r²SCAN+U gives Na2LiUBr6 in P21/c an average volume of sodium atoms by Bader partitioning of 10.6 Å³, an average volume of lithium atoms by Bader partitioning of 4.1 Å³, an average volume of uranium atoms by Bader partitioning of 22.6 Å³ and an average volume of bromine atoms by Bader partitioning of 40.8 Å³.
DFT-r2SCAN gives Ru₂GeAs in No. 26 an EFG tensor eigenvalue Vzz for Ge of -10.3 ×10²¹ V/m², an EFG asymmetry (Ge) of 0.30, an abs(CQ) for Ge of 48.7 MHz, a highest NQR transition frequency for Ge of 8.05 MHz, an EFG tensor eigenvalue Vzz for As of -11.2 ×10²¹ V/m² and an EFG asymmetry (As) of 0.54.